Calculations on an ordered monolayer of the carboxylic acid C3H6O2 (R-COOH → RCOO* + ½ H2, R = ethyl) on clean Ni(111) single-crystal surface (areal density 3.85 nm⁻², 1-molecule supercell) with optB88-vdW on rev-vdW-DF2 geometries (remark: not checked against measurements; uncertain by about 0.2 μB) yield an adsorbate-induced shift in the spin moment of the FM slab of 0.1 μB per molecule.